DFT results

trigonal V2MnS4Se2 (space group P3m1) / PBEsol+DMFT / maximum long-time d-shell magnetic moment in the paramagnetic phase 1.679 Bohr magnetons / highest instantaneous on-site magnetic moment of the d electrons 2.459 Bohr magnetons
rhombohedral YAuSTe (space group R-3m), lattice fixed to that of LaAuSTe / SG4 / DOS within ~0.2 eV of E_F 0.025 states/eV per atom
SrCuSe2 (space group Cmcm), -2.4% biaxial strain in the (001) plane / SevenNet-l3i5 (machine-learned potential) / E_strain 7.100 meV atom⁻¹ / mean in-plane normal stress in the tension-positive convention -1.879 GPa
tetragonal SnGeSi4N8 (space group I-4) / DFT-r2SCAN / harmonic mean of the directional hole effective masses 1.495 m0 / shear modulus (VRH average) 123.8 GPa / Hill-averaged Young's modulus 316.1 GPa / elastic tensor component C11 355.4 GPa / elastic tensor component C12 183.4 GPa
rhombohedral Ge7Si2C (space group R3m), under 12 GPa pressure / revTPSS / DOS within ~0.2 eV of E_F 0.106 states/eV per atom
monoclinic LiBa2Fe2N3 (space group C2/c) / DFT (LDA) / maximum spin magnetic moment on a single atom 2.303 Bohr magnetons
rhombohedral Y6IrO12 (space group R-3), ε = +4.5% along [0001], all other strain components zero / DFT-PBEsol / maximum spin magnetic moment on a single atom 1.557 Bohr magnetons / E_strain 17.77 meV atom⁻¹ / longitudinal stress in uniaxial tension (+) or compression (−) 9.077 GPa
orthorhombic WMo3VC5 (space group Amm2), -1% uniaxial strain parallel to [001] / DFT-r2SCAN / a 2.806 Å / lattice parameter b 2.912 Å / c-axis lattice parameter 24.79 Å / density ρ 9.554 g cm⁻³ / nearest-neighbor distance averaged over all atoms 2.168 Å / d_min(W–first shell) 2.181 Å
TiW2TaSi4 (space group Pmm2) / BEEF-vdW / calculated energy gap 0.0 eV
tetragonal MnCo2Ga3 (space group P4/mmm), under 12 GPa pressure / DFT-PBEsol / volumetric strain -5.753 %
cubic Y2AuMg (space group Fm-3m) / PET-MAD-S 1.6 (machine-learned potential) / shear modulus (VRH average) 22.82 GPa / Hill-averaged Young's modulus 60.67 GPa / elastic tensor component C11 73.96 GPa / elastic tensor component C12 51.90 GPa / elastic tensor component C44 36.96 GPa / ν (Hill average) 0.329
SiO2 (space group P6222) / rSCAN (remark: doubtful: it includes the strain energy of another functional's geometry) / E − E(Fd-3m) -16.93 meV atom⁻¹
tetragonal SmNiSi (space group I4_1md) / PBEsol+SOC / magnetization M 1.9 μ_B/atom
tetragonal Ti5Rh4Pt (space group P4/mmm) / r2SCAN+rVV10 / DOS within ~0.2 eV of E_F 1.066 states/eV per atom
orthorhombic C5H3Cl2N (space group Fmm2) / DD-PBE0 / calculated smallest direct gap 6.707 eV
tetragonal LaGeO2Br (space group I4mm) / DFT-HSE06 / calculated smallest direct gap 3.952 eV